r2SCAN on r2SCAN+rVV10 geometries gives a surface Ti atom (bonded to 2 F and 4 O; 1.7 Å below the surface's top heavy atom; one of 6 alike) of fluorinated anatase TiO2(101), with 5.2 terminal F and 5.2 bridging F per nm² a Bader charge of Ti (ground state) of 2.39 e. ωB97X-D3(BJ) predicts that the transition state of the gas-phase reaction HfCpCl3 + Si(OH)3(Si(OH)3) → Hf(Si(OH)3)CpCl2 + SiCl(OH)3 (singlet path; second reactant: a molecular model of an oxygen vacancy, which is an Si-Si bond; surface modeled: silica) (remark: another of the model's groups binds in the highest saddle, which may lie too low) has a Hf-Cl distance (breaking bond) of 4.08 Å, a Hf-Cl Mayer bond order (breaking bond) of 0.06, a Si-Si distance (breaking bond) of 2.37 Å, a Si-Si Mayer bond order (breaking bond) of 0.88, a Hf-Si distance (forming bond) of 3.13 Å and a Hf-Si Mayer bond order (forming bond) of 0.04. r2SCAN + spin-orbit coupling + Boltzmann transport gives MgAg2In (Fm-3m) (remark: the same calculation in r2SCAN missed its lab check; the lattice has imaginary phonons at 295 K in one or more functionals) a phonon-limited resistivity at 295 K of 6.25 μΩ cm, a phonon-limited resistivity at 373 K of 7.96 μΩ cm and a phonon-limited resistivity at 673 K of 14.5 μΩ cm. r2SCAN meta-GGA gives an O atom (bonded to 3 In and 1 Ga; 2.51 Å from the defect) at interstitial H (charge -1; as H on metal; nearest metals In at 1.8 Å, In at 2.1 Å, Zn at 2.2 Å, Zn at 2.8 Å and Ga at 3.0 Å) in non-crystalline In–Ga–Zn oxide with [In]:[Ga]:[Zn] = 4:1:1 (remark: not checked against measurements; a learned potential made the glass; the structure isn't a minimum in HSE06; usually not the lowest form at this charge; without the cell's charged background, about 0.2 eV higher per unit of positive charge; with the core hole its sign may differ) an initial-state O 1s binding-energy shift (relative to its element's mean in the defect-free film) of 0.21 eV and an initial-state O 1s binding-energy shift (relative to the same atom without the defect) of -0.10 eV. DFT (PBEsol) predicts that interstitial H at the 1/2⟨110⟩ edge dislocation in aluminum (Fm-3m) (b = 1/2⟨110⟩, ξ ∥ ⟨112⟩, (111) glide plane, defect repeated periodically every 9.8 Å along the line) has a distance from H to its nearest atom (in the bulk) of 1.87 Å and a Löwdin charge of H (in the bulk) of -0.10 e. B2GP-PLYP-D3(BJ)//ωB97X-D3(BJ) gives the F⁻ + NbCl3⁺ ion-pair channel of gas-phase NbFCl3 under electron impact (remark: not checked against measurements) a thermochemical threshold energy at 0 K of 10.15 eV. PBE0-D3(BJ) on r2SCAN+rVV10 geometries predicts that the reaction P=O + H2O → P(OH)-OH of one molecule with one P=O bond in borophosphosilicate glass with three B and two P to 14 Si (modelled as Si28B6P4O75) (at one 1.46 Å bond picked for a low product, with the attacked P bonded to 4 O, and the double bond's O to 1 P) (remark: the glass is a bond-switching model) has a computed gap of the cell at Γ (before the molecule comes) of 7.78 eV, a computed gap of the cell at Γ (with the molecule beside it, before it reacts) of 7.60 eV, a computed gap of the cell at Γ (at the transition state) of 7.47 eV and a computed gap of the cell at Γ (in the product) of 7.79 eV. HSE06 hybrid DFT predicts that a Be atom occupying a Ga lattice site in zincblende gallium arsenide (F-43m) has a distance from the Be atom to its nearest neighbour, As (charge -1) of 2.29 Å and a displacement of the Be atom from the lattice site (charge -1) of 0.05 Å.